Calculated properties

compound & space group & theory & result \\
\hline
La₂RuOsP₂O₂ & P-4m2 & DFT-r2SCAN & EFG asymmetry (La) 0.31 \\
Y₃MgAg & Cmcm & DFT-r2SCAN & EFG asymmetry (Mg) 0.10; V_zz(Ag) 0.07 ×10²¹ V/m²; EFG asymmetry (Ag) 0.66 \\
MnRhPt2 & Cmmm & DFT-r2SCAN & EFG asymmetry (Rh) 0.41 \\
MgTi₂Pt₂CuZn₂ & P-4m2 & DFT-r2SCAN & EFG asymmetry (Zn) 0.06 \\
FeIrZn & Imm2 & DFT-r2SCAN & EFG asymmetry (Fe) 0.31; V_zz(Ir) -16.3 ×10²¹ V/m²; EFG asymmetry (Ir) 0.65; Ir NQCC (absolute value) 322 MHz; highest NQR transition frequency for Ir 172 MHz \\
V₂PdPt₃ & Cmmm & DFT-r2SCAN & EFG asymmetry (V) 0.09 \\
Sr₄GaAl & P4/mmm & DFT-r2SCAN & EFG asymmetry (Ga) 0.00; EFG asymmetry (Al) 0.00 \\
CoNi₂Pt₈ & C2/m & DFT-r2SCAN & EFG asymmetry (Ni) 0.19 \\
Ca2CoIr3Ga4 & P-4m2 & DFT-r2SCAN & EFG asymmetry (Co) 0.11 \\
MoPt₄Cu & C2/m & DFT-r2SCAN & EFG asymmetry (Mo) 0.37 \\
CoNi₄Pt₃ & C2/m & DFT-r2SCAN & EFG asymmetry (Co) 0.21 \\
RhPd₄Pt₄ & I4/mmm & DFT-r2SCAN & EFG asymmetry (Pd) 0.84 \\